NaAuC2 (space group P4/mmm) (-1% biaxial strain in the (001) plane) was studied in HSE, where its calculated minimum vertical band gap equals 2.158 eV, its ΔE vs. the undeformed cell equals 0.607 meV per atom and its average of the two in-plane principal stresses (tension taken as positive) equals -0.531 GPa. Within EV93, LaAlF6 (space group Fm-3m) (+2% uniaxial strain along [110]) is found to have a calculated minimum vertical band gap of 6.254 eV. Within r2SCAN+D3(BJ), C5H8Cl8V2O5 (space group P2_1/c) (on the lattice of C5H8Cl8Nb2O5) is found to have a calculated minimum vertical band gap of 1.281 eV. C22H18B2 (space group P21/c) (at 4 GPa) was studied in r2SCAN+D3(BJ), where its calculated minimum vertical band gap equals 2.145 eV. Within LDA, CH5NSe2 (space group Pc) (at 4 GPa) is found to have a calculated minimum vertical band gap of 0.696 eV. Within DD-RSH-CAM+SOC, monoclinic WO3 (space group P21/c) is found to have a calculated minimum vertical band gap of 3.342 eV. Experimentally, WO3 (P21/c) has a smallest direct gap of 3.5 eV (direct optical gap, photoelectrochemical). Ag2SnSSe2 (space group Cmc21) (+2.25% shear strain between [010] and [100]) was studied in revTPSS (remark: doubtful: the gap is so narrow that the bands may be crossed or inverted), where its calculated minimum vertical band gap equals 0.172 eV. C2H6Zn (space group P2_1/c) was studied in HSE, where its calculated minimum vertical band gap equals 5.675 eV.